DFT results

r2SCAN predicts that BaYPd8B2 in P6/mmm, no. 191 has a g(E_F) of 0.25 per eV per atom.

HSE06 gives WMo2Te4Se2 in P3m1, no. 156 a theoretical band-gap energy of 0.49 eV.